Calculated properties

orthorhombic ReMoS₄ in Amm2 / TASK / average DOS within approximately ±0.2 eV of the Fermi level 0.509 states/eV per atom
monoclinic AgHfNbO₅ in C2/c / DFT-PBEsol / conduction-band effective mass 0.52 mₑ
monoclinic AuAsTe₄ in C2/m, at 6 GPa / DFT-HSE06 / average DOS within approximately ±0.2 eV of the Fermi level 0.418 states/eV per atom
ZnPbSn2P3Sb in P1 / DFT-HSE06 / theoretical minimum direct band gap 1.115 eV / reciprocal of the direction-averaged inverse hole effective mass 0.367 mₑ
orthorhombic ZnCd₄SSe₄ in Imm2 / DFT-HSE06 / maximum distance from Cd to its first-shell neighbors 2.647 Å
tetragonal Sr₂BiBr₂ in I4/mmm / SevenNet-0 (machine-learned potential) / c44 7.81 GPa / Voigt-Reuss-Hill Poisson ratio ν_VRH 0.339 / aggregate compressional wave velocity VP 3.165 km/s / polycrystalline transverse sound velocity 1.562 km/s / θD from elastic constants 157.1 K
Ni4N in Pm-3m / WC / cell volume per atom 10.1 Å³ per atom
hexagonal Nb₄SiC₂Sb in P6̄m2 / DFT-PBEsol / lowest Γ-point phonon frequency excluding acoustic modes (imaginary reported as negative) 95.82 1/cm / 300 K lattice-scattering resistivity in the basal plane 26.53 μΩ-cm / phonon-limited resistivity along the c axis at 300 K 30.82 μΩ-cm / electron-phonon interaction constant lambda 0.530 / electron mean free path λ (300 K) 5.029 nm
orthorhombic La₄Se₃O₄ in Amm2, (010) biaxial strain, ε∥ = -2.4%, ε⊥ = 0 / DFT-PBEsol / lowest Γ-point phonon frequency excluding acoustic modes (imaginary reported as negative) 26.19 1/cm
tetragonal AgCuAl₂S₄ in I4̄2m / PET-OMAD-S (machine-learned potential) / cell volume per atom 19.3 Å³ per atom
hexagonal MoSiC₂ in P6₃mc / DFT-r2SCAN / cell volume per atom 11.6 Å³ per atom
monoclinic Cu₂ZnSnS₂Se₂ in C2 / MACE-MPA-0 (machine-learned potential) / cell volume per atom 22.1 Å³ per atom
monoclinic PbBr₃ in C2/m, +2.25% shear deformation between [100] and [010] / GW (G0W0@HSE06) / theoretical minimum direct band gap 3.893 eV
LaCo2Ag in P4/mmm / SCAN+rVV10 (remark: doubtful: it relaxed to a cell whose proportions differ from the given one's by over 8%) / average DOS within approximately ±0.2 eV of the Fermi level 0.472 states/eV per atom / mean Fermi speed 5.435 10⁵ m/s / DOS spin polarization near EF -0.35 % / maximum local spin moment 1.681 μ_B
SnSi7 in Cm / DFT-r2SCAN (remark: without LO-TO splitting) / highest Γ-point phonon frequency 506 1/cm
CsLiGeF6 in P312 / DFT (LDA) / ε∞ (isotropic average) 1.997 / polarization-averaged long-wavelength refractive index 1.413 / optical birefringence (extraordinary minus ordinary) 0.015
Pd2Au2Zn in I4/mmm / DFT-HSE06 / bulk elastic modulus 150 GPa
orthorhombic Pt₂PdAl in Fmmm / DFT-r2SCAN / a 7.652 Å / b-axis length 7.707 Å / length of lattice vector c 7.956 Å / theoretical density 14.82 g/cc / mean nearest-neighbor separation 2.574 Å
hexagonal InBiO₂ in P6₃/mmc, under biaxial strain of -3.6% in the (112̄0) plane / DFT-PBEsol (remark: doubtful) / strain energy 29.66 meV atom⁻¹
tetragonal HfTi₃Cu₂ in P4mm / DFT-r2SCAN / 300 K lattice-scattering resistivity in the basal plane 31.21 μΩ-cm / phonon-limited resistivity along the c axis at 300 K 55.37 μΩ-cm / electron-phonon interaction constant lambda 0.346 / electron mean free path λ (300 K) 5.971 nm
cubic Cs₃TeO₄F in P4̄3m, (111) biaxial strain, ε∥ = +3%, ε⊥ = 0 / DFT-r2SCAN / theoretical energy gap 3.81 eV
1T-HfS₂ / HSE12s / theoretical energy gap 1.88 eV; vs expt.: band gap = 1.9 eV
Sr3SSe2 in P-3m1, +0.5% uniaxial strain along [1-100] / PET-MAD-S 1.6 (machine-learned potential) / cell volume per atom 29.8 Å³ per atom
cubic HfNb₃CN₃ in Pm3̄m / HSE03 / bulk elastic modulus 322 GPa